DFT results

We ran DD-PBE0 on HSE06 geometries on substitutional La on the Hf site in monoclinic hafnium(IV) oxide (space group P2_1/c) (charge +2, spin 3/2, about C1 symmetry, nucleus: Hf with 7 O at 2.05 to 2.18 Å, 7.86 Å from the atom with the most spin) (remark: a lower, rearranged state exists; the isotropic part lacks core polarization) and found that its isotropic ¹⁷⁷Hf hyperfine coupling a is -8.27 MHz and its axial ¹⁷⁷Hf hyperfine coupling b (A∥ = a + 2b) is 0.24 MHz.
When a complex of substitutional Y on the Hf site and substitutional Al on the Zr site in ordered Hf0.5Zr0.5O2 (space group Pc) (polar orthorhombic phase, Hf and Zr in alternate (001) planes, charge -1, spin 1/2, about C1 symmetry, nucleus: Hf with 7 O at 2.01 to 2.29 Å, 3.22 Å from the atom with the most spin) is calculated with DFT-HSE06 (remark: this charge is never the stable one; the isotropic part lacks core polarization), the isotropic ¹⁷⁷Hf hyperfine coupling a is -2.25 MHz and the axial ¹⁷⁷Hf hyperfine coupling b (A∥ = a + 2b) is 0.04 MHz.